DFT results

Within r²SCAN-D4//ωB97X-D3(BJ), gaseous PF2Cl (name: chlorodifluorophosphine) (remark: this method's mean absolute error is over its lab check's limit) is found to have a vertical ionization energy of 11.06 eV.
O-deficient site (V_O) with added H close to the a-HfO₂/a-InGa₃Zn₂O₈ interface (a-InGa₃Zn₂O₈ side of interface 1, d = 1.4 Å) was studied in TASK (remark: one site in one model; the glass itself may hold the carrier; the passivant doesn't stay bonded at the defect; includes a wider rearrangement of the stack; its depth differs with its charge; the same calculation in HSE06 missed its lab check), where its Et − Ev (+3/+1), a-InGa₃Zn₂O₈ equals 2.50 eV.
An ordered monolayer of the carboxylic acid C5H10O2 (R-COOH → RCOO* + H*, R = butyl, H* on a surface anion) on bare monoclinic HfO2(001) was studied in rev-vdW-DF2 (remark: this kind of calculation missed its lab check; at one density or more, includes a rearrangement of the surface), where its coverage Γ with the lowest energy per adsorbed molecule (2.53 or 3.79) equals 2.53 molecules/nm².
Within LAK + Boltzmann transport with a constant mean free path, antiperovskite Sc3InC in Pm-3m (r2SCAN structure) (remark: not checked against measurements; its Fermi surface is small, so slight doping could change this greatly) is found to have a relative resistivity change in a transverse magnetic field (orbital effect, averaged over three axes, B times mean free path of 100 T nm) of 4.7 %, a relative resistivity change in a transverse magnetic field (orbital effect, averaged over three axes, B times mean free path of 1000 T nm) of 180 %, a longitudinal orbital magnetoresistance Δρ/ρ at Bℓ = 100 T nm, averaged over three axes of 1.1 % and a longitudinal orbital magnetoresistance Δρ/ρ at Bℓ = 1000 T nm, averaged over three axes of 11 %.
monoclinic (P21/c) ZrO2 with Tm on 18.8% of the cation sites and compensating vacancies on 4.69% of the O sites (stress-free, one quasi-random Zr26Tm6O61 cell) was studied in HSE06 (remark: the monoclinic phase is strongly distorted), where its εr^S (static, mean) equals 19.5, its ε_min^S (static, smallest principal value) equals 17.4, its intermediate principal static dielectric constant (strain-clamped) equals 20.0 and its largest principal static relative permittivity ε^S equals 21.2.
Within LAK on r²SCAN geometries, Al-doped ZnO (P63mc, 1.39% of Zn sites substituted, 5.9×10²⁰ cm⁻³) (periodic dopants in the neutral charge state, lattice vectors of the r2SCAN-relaxed undoped host, spin-orbit effects omitted) (remark: the same calculation in HSE06 missed its lab check) is found to have an εF − εv of 2.296 eV, an energy upshift ΔE of the fundamental absorption edge of 0.922 eV, an electron optical effective mass of 0.399 mₑ and an unscreened free-carrier plasma energy of 1.42 eV.
polar orthorhombic (Pca21) Hf0.5Zr0.5O2 with Ti on 6.25% of the cation sites ((111) film at -1% biaxial strain, one quasi-random Hf15Zr15Ti2O64 cell, uniform polarization reversal through the tetragonal structure) was studied in HSE06 on r²SCAN+rVV10 geometries, where its calculated bandgap (at the transition state) equals 4.77 eV.
The reaction O-H* + HfCl4 → O-HfCl3* + HCl at a full inhibitor layer of acetic acid (bound by AcOH + OH* → C2H3O2* + H2O; 0.7 per nm²) on methylated a-SiO₂ (SiOCH model) with 2.8 Si-CH₃ and 1.4 OH per nm² (lateral cell area 1.45 nm², under 10 Pa of gas) was studied in transition-state theory on HSE06-D3(BJ)//r²SCAN+rVV10 (remark: not checked against measurements; one patch of a glass that a learned potential made; the slab may have a lower form; with estimated vibrations), where its Arrhenius activation energy for reaction from the adsorbed state (250 °C) equals 1.29 eV, its log10 of the first-order rate constant for reaction of the adsorbed species, in s⁻¹, at 250 °C equals 0.7, its log kb (base 10, backward reaction, s⁻¹) at 250 °C equals 9.3, its EA (Arrhenius) for volatile product desorption at 250 °C equals 0.18 eV, its log10 k_des (k_des in s⁻¹) for the gaseous product at 250 °C equals 12.2 and its log10 of the reactive sticking probability at 250 °C equals -5.4.